Computed values

Formula, Symmetry, Case, Functional, Remark, Result
InGaZnO4 in the amorphous state, -, "O atom (bonded to 2 In and 1 Ga; 3.47 Å from the defect) at an O vacancy (charge +2; the missing O was bonded to 3 In; nearest metals In at 2.1 Å, In at 2.2 Å, In at 2.4 Å, Ga at 3.2 Å and In at 3.3 Å)", r²SCAN, "not checked against measurements; a learned potential made the glass; without the cell's charged background, about 0.2 eV higher per unit of positive charge; with the core hole its sign may differ", initial-state O 1s binding-energy shift (relative to its element's mean in the defect-free film) 0.18 eV; initial-state O 1s binding-energy shift (relative to the same atom without the defect) 0.19 eV
the reaction MoO2F2* → MoOF2* + O* on Mo(110) precovered with 14.3 Al per nm², -, 1.12 nm² cell, r2SCAN+rVV10//rev-vdW-DF2, the same calculation in rev-vdW-DF2 missed its lab check on clean surfaces' barriers, energy of the transition state relative to the gas-phase reactant -3.37 eV
wurtzite GaN, P63mc, "Ca on Ga's site next to Fe on Ga's site, charge -1, spin 5/2, about Cs symmetry, nucleus: Ca with 4 N at 2.22 to 2.24 Å, part of the defect, 3.17 Å from the atom with the most spin", DD-PBE0 on HSE06 geometries, -, quadrupole coupling eQVzz/h of ⁴³Ca -0.47 MHz; net spin on the atom (in its Voronoi cell) 0.013 electrons
"Al(CH3)3 on the (111) face of rhodium precovered by N,N′-dimethylacetamidinate at 2.5 per nm²", -, "1.57 nm² cell, Me-amd: N,N'-dimethylacetamidinate", rev-vdW-DF2, this method missed its lab check on clean surfaces; an adsorbed state may be short-lived; the clean surface's cell may differ in width, change in adsorption energy from the clean surface (positive if weaker) 0.68 eV
H-covered 4H-SiC(11-20), -, "reaction SiH4(g) + H* → SiH3* + H2(g) (exchange with a surface group; the molecule's Si atom gives one of its own H atoms to the leaving group, and takes the surface's) at a surface Si atom, 1.07 nm² cell", HSE06-D3(BJ)//r2SCAN+rVV10, not checked against measurements; the saddle covers only part of the step, "activation barrier (from the adsorbed state) 2.40 eV; transition-state energy (relative to the separated reactants) 2.14 eV; reverse barrier (from the adsorbed products) 2.11 eV; overall barrier (largest rise from any state to a later one, desorption included) 2.40 eV"
h-boron nitride, "P6_3/mmc, hexagonal", "O_N–Si_B center, at the measured lattice, charge -2, C1 symmetry", RPBE, -, bond length O-B (the shortest at the defect) 1.363 Å
amorphous Ga2O3, -, "O atom (neighbours Ga at 1.83 Å (which has 4 O), Ga at 1.89 Å (6 O), Ga at 2.07 Å (5 O)), defect-free, quenched sample 7, 1 eV broadening, energy scale calibrated to ZnO's measured peak", r2SCAN with half a core hole, such values missed their lab check; a learned potential made the glass, onset of the O K-edge absorption (where the cross-section reaches 0.25 Mb) 532.31 eV; centroid of the O K-edge absorption (over 528 to 548 eV) 539.36 eV; peak energy of the O K-edge absorption (1st of 3 peaks) 534.5 eV; peak energy of the O K-edge absorption (2nd of 3 peaks) 540.4 eV; peak energy of the O K-edge absorption (3rd of 3 peaks) 546.0 eV
"OH- and H-covered (10-10) face of AlN (one OH on each topmost aluminum, one H on each topmost nitrogen)", -, "etch step *Al + *NH2 + HCl(g) → *Al-Cl + NH3(g) (HCl turning NH2 into NH3; once the site has reacted with 1 HCl), 0.93 nm² cell", rev-vdW-DF2//r2SCAN+rVV10, "not checked against measurements; the surface is metastable, as it has a lower form", adsorption energy before reaction (negative if bound) -0.44 eV